Computed values

In substituting for Pd in LaPd2Al3 [P6/mmm] (1 in 12) was studied in DFT-PBEsol, where its substitution energy E_sub equals 1.64 eV.
Antimony at the tin position (Sb_Sn) in zirconium titanium tin sulfide ZrTi2SnS8 [P2/m, No. 10] (1 of 4 replaced) was studied in PET-OMat-S+D3(BJ) (machine-learned potential), where its substitution energy E_sub equals 0.68 eV.
Lithium at the niobium position (Li_Nb) in niobium(II) sulfide (NbS) [P-3m1, No. 164] (1 of 18 replaced) was studied in DFT (r2SCAN), where its substitution energy E_sub equals -1.44 eV.
Within DFT (r2SCAN), nitrogen at the arsenic position (N_As) in Ga4PAs2Sb [P-4m2, No. 115] (1 of 8 replaced) is found to have a substitution energy E_sub of 1.38 eV.
Tin at the gallium position (Sn_Ga) in ordered In0.75Ga0.25Se [Pmm2, No. 25] (1 of 4 replaced) was studied in DFT (LDA) (remark: doubtful: it includes the strain energy of another functional's geometry), where its substitution energy E_sub equals 1.02 eV.
Cd substituting for Mg in CaMgAg4 [F-43m] (1 in 4) was studied in hybrid DFT (HSE06) (remark: doubtful: it includes the strain energy of another functional's geometry), where its substitution energy E_sub equals 0.00 eV.
Gold at the cadmium position (Au_Cd) (site 1 of 4) in Mg3Cd4S6Se [Cm, No. 8] (1 of 8 replaced) was studied in mBEEF (remark: doubtful: it includes the strain energy of another functional's geometry), where its substitution energy E_sub equals 2.36 eV.
Antimony at the tin position (Sb_Sn) (site 1 of 6) in ordered Sn0.6Ge0.4 [C2, No. 5] (1 of 18 replaced) was studied in PET-OMat-S (machine-learned potential), where its substitution energy E_sub equals 0.17 eV.
Nitrogen at the oxygen position (N_O) (next to 2 Li and 1 Ta) in lithium metatantalate (LiTaO3) [Cmcm, No. 63] (1 of 18 replaced) was studied in DFT (LDA) (remark: doubtful: it includes the strain energy of another functional's geometry), where its substitution energy E_sub equals 5.29 eV.
Within hybrid DFT (HSE06), carbon at the nitrogen position (C_N) in hafnium(III) nitride (HfN) [P63/mmc, No. 194] (1 of 24 replaced) (remark: doubtful: it includes the strain energy of another functional's geometry) is found to have a substitution energy E_sub of 1.57 eV.
Lead at the antimony position (Pb_Sb) in lanthanum rhodium antimonide La6RhSb2 [P31m, No. 157] (1 of 6 replaced) was studied in DFT-PBEsol, where its substitution energy E_sub equals 1.27 eV.
Within DFT (LDA), phosphorus at the sulfur position (P_S) (site 3 of 3) in Sc6GeS5 [C2/m, No. 12] (1 of 20 replaced) (remark: doubtful: it includes the strain energy of another functional's geometry) is found to have a substitution energy E_sub of 1.04 eV.